DFT results

Compound, Space group, System, Method, Remark, Result
SiSn, Fm-3m, ε_biax = -1.5% in the (001) plane, MACE-MPA-0 (machine-learned potential), -, atomic volume 21.7 Å^3/atom
HfZrSe2Te2, -, two-dimensional (2D) nanosheet, r²SCAN, -, work function Φ 5.07 eV
yttrium scandium aluminum nitride (Y2ScAlN4), Pmm2, -, PBE, -, hole conductivity effective mass (directional harmonic mean) 0.359 mₑ
PtCo7Ge7Si, Cm, -, MACE-MPA-0 (machine-learned potential), -, atomic volume 13.5 Å^3/atom
tantalum niobium oxide (TaNbO5), Pm, uniaxially strained by +1.5% along [001], PBE, -, atomic volume 14.1 Å^3/atom
InAlN2, I-42d, -, PET-MAD-S 1.6 (machine-learned potential), -, atomic volume 12.7 Å^3/atom
CdZnSi2O6, C2/c, -, SevenNet-0 (machine-learned potential), -, ΔE_f -2.20 eV/atom
In3Sb2As, P3m1, sheared by +1.5% between the [0001] and [11-20] axes, B3LYP, "doubtful: the run may have ended in a false, metastable or unconverged electronic or spin state", calculated bandgap 0.50 eV
Zr2Nb3N5, P-6m2, -, PET-OMat-S (machine-learned potential), -, isotropic shear modulus μ (Hill approximation) 167.6 GPa; aggregate Young's modulus Y (VRH) 416.6 GPa; C11 482.9 GPa; C12 145.8 GPa; C13 139.6 GPa; C33 631.1 GPa
hafnium titanium oxide (Hf3TiO8), Pm-3m, -, r²SCAN, -, hole conductivity effective mass (directional harmonic mean) 0.669 mₑ
Os3NiSb3As5, Pm, ε_biax = -2% in the (001) plane, PBE, -, energy relative to the unstrained structure 13.60 meV atom⁻¹; half-trace of the in-plane stress tensor (compression negative) -5.994 GPa
tin beryllium selenide (SnBeSe2), R-3m, -, PBE, doubtful; without LO-TO splitting, maximum zone-center phonon frequency (no LO-TO splitting) 398 cm⁻¹